Computed values

1. Fe$_5$Pt$_4$Pd [Pmmm, #47]: r2SCAN-L magnetization M 1.63 μ_B/atom
2. LuCu6N8 [Fm-3m], on the lattice of LuCu6O8: optB86b-vdW (remark: doubtful: the run may have ended in a false, metastable or unconverged electronic or spin state) magnetization M 0.00 μ_B/atom
3. FePbGe [Ima2, #46]: rSCAN magnetization M 0.84 μ_B/atom
4. MgCr$_5$S$_8$ [F-43m, #216]: PBEsol+SOC magnetization M 1.14 μ_B/atom
5. Mn2Co3Al [P-3m1]: DFT (PBEsol) magnetization M 1.33 μ_B/atom
6. NbCo2Pb [Fm-3m], on the lattice of NbCo2Sn: DFT-LDA magnetization M 0.30 μ_B/atom
7. PbCu3O4 [Pc]: optPBE-vdW magnetization M 0.14 μ_B/atom
8. Sc$_2$Ru$_3$Co [R-3m, #166], +2% [0001] uniaxial strain: DFT-LDA magnetization M 0.00 μ_B/atom